Calculated properties

r2SCAN gives La$_{2}$IrZn$_{2}$ (space group C2/m, #12) a formation energy per atom of -0.56 eV per atom.
r2SCAN+rVV10 predicts that KBa$_{4}$As$_{3}$O (space group I4/mcm, #140) has a formation energy per atom of -1.61 eV per atom.
r2SCAN predicts that TaWCr$_{2}$ (space group Fm$\bar{3}$m, #225) has a formation energy per atom of 0.09 eV per atom.
r2SCAN gives RbTl2NpF8 (space group I-4m2) a formation energy per atom of -3.00 eV per atom.
r2SCAN+rVV10 predicts that C11H11NO5Zn (space group P-1) has a formation energy per atom of -0.45 eV per atom.
r2SCAN predicts that V$_{3}$MoFe$_{2}$ (space group P4/mmm, #123) has a formation energy per atom of -0.06 eV per atom.
r2SCAN predicts that Ca3Pd3Ge (space group Cmcm) has a formation energy per atom of -0.72 eV per atom.
r2SCAN gives La$_{5}$Zn$_{3}$ (space group P4/mmm, #123) a formation energy per atom of -0.26 eV per atom.